{"compound": "hexagonal ZnS", "space_group": "P6222, hexagonal", "method": "B3LYP", "calculated band gap Eg [eV]": 3.03, "expt.": "ZnS (sphalerite, F-43m): band gap = 3.7 eV (0 K)"}
{"compound": "monoclinic Mg4SbPN6", "space_group": "Cm, monoclinic", "method": "rVV10", "electron effective mass [m_e]": 0.31}
{"compound": "rhombohedral GdYIr3Ga", "space_group": "R3m, rhombohedral", "method": "PET-OMat-S (machine-learned potential)", "VRH shear modulus G [GPa]": 57.74, "Young's modulus (Voigt–Reuss–Hill average) [GPa]": 154.5, "elastic tensor component C11 [GPa]": 263.5, "elastic tensor component C12 [GPa]": 95.60, "elastic tensor component C13 [GPa]": 112.6, "elastic tensor component C33 [GPa]": 260.9}
{"compound": "tetragonal TiGeO4", "space_group": "I-4m2, tetragonal", "system": "+2% biaxial strain in the (001) plane", "method": "DFT (PBEsol)", "lowest optical phonon frequency at Γ (imaginary shown as negative) [cm^-1]": 172.1}
{"compound": "tetragonal Ca2AgGa", "space_group": "P4/mmm, tetragonal", "method": "DFT (r2SCAN)", "out-of-plane (c-axis) ρλ product [10⁻¹⁶ Ω m²]": 12.44}
{"compound": "Li2MgGeTe4", "space_group": "I-4", "system": "+2% biaxial strain in the (001) plane", "method": "DFT (PBEsol)", "static εr": 9.6}
{"compound": "Ta3Tl", "space_group": "P4/mmm", "method": "PET-OMat-S (machine-learned potential)", "remark": "without LO-TO splitting", "highest-frequency Γ mode without LO–TO splitting [cm^-1]": 180}
{"compound": "orthorhombic BaN6", "space_group": "Fddd, orthorhombic", "method": "DFT (PBEsol)", "formation energy [eV atom⁻¹]": -0.27, "expt.": "BaN6 (monoclinic, P21/m): formation enthalpy = -22.3 kJ/mol (298 K)"}